First-principles data

PtPdRb4C4 [C2/m, No. 12] / LDA (remark: doubtful: it includes the strain energy of another functional's geometry) / mixing enthalpy with respect to P-3m1 Rb2PdC2 and P-3m1 Rb2PtC2: 0.205 meV atom⁻¹